We ran r²SCAN+rVV10 on the (1 0 -2) surface of LiSiF5 (P-1) and found that its γ_surf is 0.50 J m⁻². When the (3 1 0) surface of RbNbSBr4 (C2) is calculated with r2SCAN, the γ_surf is 0.11 J m⁻². We ran r²SCAN+rVV10 on the (0 1 2) surface of HgAlI4 (P-1) (remark: perhaps lowered by a distortion) and found that its γ_surf is 0.14 J m⁻². When the (1 0 7) surface of La3Cu2 (I4/mmm) is calculated with r2SCAN, the γ_surf is 0.81 J m⁻².